Calculated properties

With optB86b-vdW, we obtain for the (001) surface of MgB4 (Pnma) (14.8 Å film) (remark: doubtful: it includes the strain energy of another functional's geometry) a surface energy γ of 2.5 J m⁻². Calculations on the (110) facet of Cu2Ba3Si4 (C2/m, no. 12) (t_film = 7.7 Å) with HSE06 hybrid DFT (remark: doubtful: it includes the strain energy of another functional's geometry) yield a surface energy γ of 0.7 J m⁻². With r2SCAN meta-GGA, we obtain for the (110) facet of Ba2GeO2Te2 (P21/m, no. 11) (t_film = 9.3 Å) (remark: doubtful: it includes the strain energy of another functional's geometry) a surface energy γ of 0.5 J m⁻². Calculations on the (001) facet of Hf2BN (Cmcm, no. 63) (t_film = 9.5 Å) with mBEEF (remark: doubtful: it includes the strain energy of another functional's geometry) yield a surface energy γ of 2.6 J m⁻².